Q: What does r2SCAN meta-GGA give for a selenium-for-chlorine substitution (Se_Cl) (site 1 of 3) in monoclinic MnCaCsCl6 (C2) (1-in-18 replacement)?
A: The lattice constant a is 6.783 Å, the lattice constant b is 11.40 Å, the lattice constant c is 7.676 Å, the mean distance from the doped site to its nearest neighbour is 2.368 Å and the change in volume per atom is -1.708 %.

Q: What does r2SCAN meta-GGA give for a molybdenum-for-zinc substitution (Mo_Zn) in hexagonal ZnTe (P6422) (1-in-12 replacement)?
A: The lattice constant a is 4.230 Å, the lattice constant c is 9.839 Å, the mean distance from the doped site to its 4 nearest neighbours is 2.835 Å and the change in volume per atom is -1.323 %.

Q: What does r2SCAN meta-GGA give for a hafnium-for-titanium substitution (Hf_Ti) in cubic NiTi3 (Pm-3n) (1-in-24 replacement)?
A: The lattice constant a is 4.935 Å, the mean distance from the doped site to its 14 nearest neighbours is 2.905 Å and the change in volume per atom is 1.111 %.

Task: estimate the r2SCAN meta-GGA result for a zinc-for-copper substitution (Zn_Cu) in trigonal Cu2MgBaSi2 (P-3m1) (25% Zn-doped).
Answer: lattice constant a 4.199 Å, lattice constant c 7.836 Å, mean distance from the doped site to its 7 nearest neighbours 2.670 Å and change in volume per atom 2.080 %

Q: What does HSE06 hybrid DFT give for TiSi6C7 (Imm2)?
A: The lattice constant a is 3.100 Å, the lattice constant b is 21.91 Å and the lattice constant c is 4.393 Å.

Q: What does r2SCAN meta-GGA give for a sodium-for-strontium substitution (Na_Sr) (8-fold site) in tetragonal LaMg4Sr3 (P4/mmm) (1-in-12 replacement)?
A: The lattice constant a is 4.080 Å, the lattice constant c is 16.76 Å, the mean distance from the doped site to its 8 nearest neighbours is 3.349 Å and the change in volume per atom is -1.261 %.

Task: estimate the HSE06 hybrid DFT result for a carbon-for-oxygen substitution (C_O) (site 4 of 5) in triclinic CaGe2O5 (P-1) (5% C-doped).
Answer: lattice constant a 5.387 Å, lattice constant b 5.628 Å, lattice constant c 6.952 Å, mean distance from the doped site to its 2 nearest neighbours 1.914 Å and change in volume per atom 1.125 %

Task: estimate the r2SCAN meta-GGA result for a manganese-for-gallium substitution (Mn_Ga) in hexagonal GaV2C (P63/mmc) (1-in-8 replacement).
Answer: lattice constant a 2.908 Å, lattice constant c 12.89 Å, mean distance from the doped site to its 12 nearest neighbours 2.819 Å and change in volume per atom 0.199 %

Task: estimate the r2SCAN meta-GGA result for a chlorine-for-sulfur substitution (Cl_S) (site 2 of 2) in monoclinic Cd4S3Se (C2/m) (1-in-12 replacement).
Answer: lattice constant a 12.97 Å, lattice constant b 3.912 Å, lattice constant c 6.767 Å, mean distance from the doped site to its 6 nearest neighbours 2.894 Å and change in volume per atom 0.856 %

Q: What does HSE06 hybrid DFT give for a thallium-for-aluminum substitution (Tl_Al) in cubic AlIrTiMg (F-43m) (6.25% Tl-doped)?
A: The lattice constant a is 6.214 Å, the mean distance from the doped site to its 8 nearest neighbours is 2.787 Å and the change in volume per atom is 0.839 %.

Q: What does r2SCAN meta-GGA give for a gold-for-mercury substitution (Au_Hg) in monoclinic HgAg2GeS2Se2 (C2) (1-in-4 replacement)?
A: The lattice constant a is 13.04 Å, the lattice constant b is 5.762 Å, the lattice constant c is 5.784 Å, the mean distance from the doped site to its 4 nearest neighbours is 2.545 Å and the change in volume per atom is -0.822 %.

Q: What does r2SCAN meta-GGA give for Hf4Zr3C2N5 (P1)?
A: The lattice constant a is 3.247 Å, the lattice constant b is 3.248 Å and the lattice constant c is 18.60 Å.

Q: What does r2SCAN meta-GGA give for a bismuth-for-selenium substitution (Bi_Se) in rhombohedral CoSe (R3m) (1-in-15 replacement)?
A: The lattice constant a is 9.984 Å, the lattice constant c is 3.271 Å, the mean distance from the doped site to its 5 nearest neighbours is 2.579 Å and the change in volume per atom is 1.786 %.

Task: estimate the r2SCAN meta-GGA result for a ruthenium-for-cobalt substitution (Ru_Co) (next to 2 Co and 10 Cu) in orthorhombic Cu5PtCo2 (Cmmm) (1-in-8 replacement).
Answer: lattice constant a 5.132 Å, lattice constant b 7.336 Å, lattice constant c 5.151 Å, mean distance from the doped site to its 12 nearest neighbours 2.590 Å and change in volume per atom 0.536 %

Q: What does GGA-PBEsol give for a silver-for-gold substitution (Ag_Au) (next to 6 Al and 3 Sc) in hexagonal AlAuSc (P-62c) (1-in-12 replacement) (remark: doubtful: the k-mesh, or the interpolation on it, may be too coarse)?
A: The lattice constant a is 7.274 Å, the lattice constant c is 7.077 Å, the mean distance from the doped site to its 9 nearest neighbours is 2.733 Å and the change in volume per atom is -0.536 %.

Q: What does r2SCAN+D3(BJ) give for a chlorine-for-sulfur substitution (Cl_S) in rhombohedral Ga2SeS (R-3m) (1-in-8 replacement)?
A: The lattice constant a is 3.688 Å, the lattice constant c is 47.40 Å, the mean distance from the doped site to its 3 nearest neighbours is 2.660 Å and the change in volume per atom is 0.759 %.

Task: estimate the r2SCAN meta-GGA result for a zinc-for-palladium substitution (Zn_Pd) (site 1 of 4) in tetragonal BiPd9Ca2 (P4/mmm) (1-in-18 replacement).
Answer: lattice constant a 4.152 Å, lattice constant c 11.95 Å, mean distance from the doped site to its 12 nearest neighbours 2.831 Å and change in volume per atom 0.225 %

Q: What does r2SCAN meta-GGA give for SrPdP (P213)?
A: The lattice constant a is 6.425 Å, the density is 5.635 g/cm³, the mean distance to the nearest neighbour is 2.599 Å and the shortest distance between two atoms is 2.345 Å.

Q: What does r2SCAN meta-GGA give for Cu substituting for Pd (8-fold site) in Ti3Pd4 (R-3) (1 in 16)?
A: The lattice constant a is 11.86 Å, the lattice constant c is 5.326 Å, the mean distance from the doped site to its 8 nearest neighbours is 2.637 Å and the change in volume per atom is -0.601 %.

Q: What does r2SCAN meta-GGA give for tetragonal InZnAu14 (P4/mmm)?
A: The lattice constant a is 5.898 Å and the lattice constant c is 8.059 Å.

Q: What does r2SCAN meta-GGA give for Zr3V2C5 (C2/m)?
A: The lattice constant a is 10.56 Å, the lattice constant b is 3.193 Å and the lattice constant c is 7.755 Å.

Q: What does r2SCAN meta-GGA give for hexagonal Pt3Cr (P63/mmc)?
A: The lattice constant a is 5.490 Å, the lattice constant c is 9.072 Å, the density is 17.88 g/cm³, the mean distance to the nearest neighbour is 2.744 Å and the shortest distance between two atoms is 2.743 Å.

Task: estimate the r2SCAN meta-GGA result for monoclinic RuTaSi (P21/m).
Answer: lattice constant a 6.409 Å, lattice constant b 3.731 Å and lattice constant c 10.99 Å

Q: What does r2SCAN meta-GGA give for a copper-for-silicon substitution (Cu_Si) (site 1 of 3) in 6H-SiC (P63mc) (1-in-24 replacement)?
A: The lattice constant a is 3.082 Å, the lattice constant c is 15.15 Å, the mean distance from the doped site to its 4 nearest neighbours is 2.004 Å and the change in volume per atom is 0.564 %.

Task: estimate the GGA-PBEsol result for tetragonal MnCo2CSn (P4/mmm).
Answer: lattice constant a 3.800 Å and lattice constant c 3.811 Å

Task: estimate the r2SCAN meta-GGA result for cubic MgBa2SeO6 (Fm-3m).
Answer: lattice constant a 7.968 Å

Q: What does r2SCAN meta-GGA give for rhombohedral WK3O3F3 (R3)?
A: The lattice constant a is 6.230 Å and the lattice constant c is 15.27 Å.

Q: What does r2SCAN meta-GGA give for an iodine-for-tellurium substitution (I_Te) in monoclinic Cd5S2Se2Te (Cm) (1-in-4 replacement)?
A: The lattice constant a is 22.58 Å, the lattice constant b is 4.339 Å, the lattice constant c is 6.127 Å, the mean distance from the doped site to its 4 nearest neighbours is 3.042 Å and the change in volume per atom is 1.331 %.

Task: estimate the r2SCAN meta-GGA result for rhombohedral AlGa3As3Sb (R3m).
Answer: lattice constant a 4.094 Å and lattice constant c 40.15 Å

Task: estimate the r2SCAN meta-GGA result for an indium-for-gallium substitution (In_Ga) (site 1 of 2) in tetragonal AlGa3Sb4 (P-4m2) (1-in-12 replacement).
Answer: lattice constant a 4.369 Å, lattice constant c 12.31 Å, mean distance from the doped site to its 4 nearest neighbours 2.789 Å and change in volume per atom 1.296 %

Q: What does r2SCAN meta-GGA give for BaPdPb3 (Fmm2)?
A: The lattice constant a is 7.219 Å, the lattice constant b is 7.226 Å, the lattice constant c is 11.53 Å, the density is 9.559 g/cm³, the mean distance to the nearest neighbour is 2.947 Å and the mean distance from Ba to its 17 nearest neighbours is 3.872 Å.

Task: estimate the r2SCAN meta-GGA result for tetragonal In3AuZr4 (P4/mmm).
Answer: lattice constant a 3.134 Å, lattice constant c 17.33 Å, density 8.839 g/cm³, mean distance to the nearest neighbour 3.076 Å and shortest distance between two atoms 2.978 Å